Calculated properties

Within r2SCAN+rVV10, Na2InSbCl6 (space group R3) is found to have an ab-plane effective electron mass of 2.2 m_0 and an electron effective mass along c of 2.1 m_0.

Y₂Ni₆Ga (space group C2/m, no. 12) was studied in r2SCAN meta-GGA, where its Y 4d projected DOS at the Fermi level (states/eV per Y atom) equals 0.33, its Ni 3d projected DOS at the Fermi level (states/eV per Ni atom) equals 0.49, its Ga 4s projected DOS at the Fermi level (states/eV per Ga atom) equals 0.047 and its Ga 4p projected DOS at the Fermi level (states/eV per Ga atom) equals 0.28.

NbFeRuZn (space group I-4m2) was studied in r2SCAN meta-GGA, where its Nb 4d projected DOS at the Fermi level (states/eV per Nb atom) equals 0.28, its Fe 3d projected DOS at the Fermi level (states/eV per Fe atom) equals 1.37, its Ru 4d projected DOS at the Fermi level (states/eV per Ru atom) equals 0.56 and its Zn 3d projected DOS at the Fermi level (states/eV per Zn atom) equals 0.020.

Within r2SCAN meta-GGA, Ti₄Ru₃Ir (space group Pmmm, no. 47) is found to have a g(EF) of 0.36 per eV per atom.

Within r2SCAN+U, Ca₂MgPuO₆ (space group P2₁/c, no. 14) is found to have an opposite-spin valence band edge below the VBM of 0.91 eV and an opposite-spin conduction band edge above the CBM of 0.70 eV.

CuMg₃₀ZnO₃₂ (space group P4/mmm, no. 123) was studied in r2SCAN shifted to the HSE06 gap, where its refractive index at 589 nm (E ⊥ c) equals 1.67 and its real part of the refractive index for E ∥ c at 589 nm equals 1.65.

Within r2SCAN meta-GGA, Ca₈AuSn₂ (space group C2/m, no. 12) is found to have a shortest Ca–Au bond length of 3.07 Å and a shortest Ca–Sn bond length of 3.19 Å.

Rb₂KPaS₄ (space group P2/m, no. 10) was studied in r2SCAN+rVV10, where its average volume of rubidium atoms by Bader partitioning equals 29.3 Å3, its average volume of potassium atoms by Bader partitioning equals 20.2 Å3, its average volume of protactinium atoms by Bader partitioning equals 19.4 Å3 and its average volume of sulfur atoms by Bader partitioning equals 35.2 Å3.

Within r2SCAN+rVV10, (NH4)2NbCl6 (space group Fm-3m) is found to have a main component Vzz of the EFG tensor at Cl of 6.57 ×10²¹ V/m², a η of the EFG at Cl of 0.42, a Cl quadrupolar coupling magnitude of 13.0 MHz and a highest NQR transition frequency for Cl of 6.68 MHz.

Within r2SCAN meta-GGA, Rb₂AgNbO₄ (space group I4̄, no. 82) is found to have a main component Vzz of the EFG tensor at O of 2.27 ×10²¹ V/m², a η of the EFG at O of 0.50, an O quadrupolar coupling magnitude of 1.40 MHz and a highest NQR transition frequency for O of 0.403 MHz.

Within r2SCAN meta-GGA, Zr₃Pt₂Ga₄ (space group C2/m, no. 12) is found to have a shortest Pt–Ga bond length of 2.56 Å and a shortest Zr–Ga bond length of 2.81 Å.

SrRuIn4 (space group Pmma) was studied in r2SCAN meta-GGA, where its average volume of strontium atoms by Bader partitioning equals 20.5 Å3, its average volume of ruthenium atoms by Bader partitioning equals 22.4 Å3 and its average volume of indium atoms by Bader partitioning equals 25.8 Å3.